DFT results

Calculations on a surface Si atom (bonded to 3 Si, and to N of the adsorbate; 0.3 Å below the adsorbate-free surface's top heavy atom) beside intact adsorbed SiH3(NMe2) on p(2×2) asymmetric-dimer reconstruction of clean Si(100) (coverage 0.85 per nm²) with PBEsol ΔSCF on r2SCAN+rVV10 geometries (remark: its lab check passed, but had no case like this; at best metastable, as a reacted form is lower) yield a core-level Si 2p3/2 binding energy (from the vacuum level of the adsorbate-free surface, calibrated to one measured line) of 105.01 eV and a core-level Si 2p3/2 binding-energy shift (relative to the substrate's own line) of 0.67 eV.

With PBEsol ΔSCF on r2SCAN+rVV10 geometries, we obtain for a surface Si atom (bonded to 4 O, and to O of the adsorbate; 1.5 Å below the adsorbate-free surface's top heavy atom) beside intact adsorbed HCOOH on dried a-SiO<sub>2</sub> with strained, exposed Si atoms and 1.4 free OH groups per nm² (coverage 0.69 per nm²) (remark: its lab check passed, but had no case like this; one small patch, and a learned potential made the glass; the surface is metastable, as it has a lower form; at best metastable, as a reacted form is lower) a core-level Si 2p3/2 binding energy (from the vacuum level of the adsorbate-free surface, calibrated to one measured line) of 109.38 eV and a core-level Si 2p3/2 binding-energy shift (relative to the substrate's own line) of 0.81 eV.

With r2SCAN ΔSCF on r2SCAN+rVV10 geometries, we obtain for a surface Si atom (bonded to 3 Co and 2 Si, and to O of the adsorbate; level with the adsorbate-free surface's top heavy atom; one of 2 alike) beside intact adsorbed Si(OEt)4 on bare CoSi2(111), ending in a Si-Co-Si trilayer (coverage 0.91 per nm²) (remark: its lab check passed, but had no case like this) a core-level Si 2p3/2 binding energy (from the Fermi level, calibrated to one measured line) of 99.72 eV, a core-level Si 2p3/2 binding-energy shift (relative to the substrate's own line) of 0.33 eV, an initial-state part of the Si 2p3/2 shift (relative to the substrate's own line) of 0.30 eV and a final-state (screening) part of the Si 2p3/2 shift (relative to the substrate's own line) of 0.03 eV.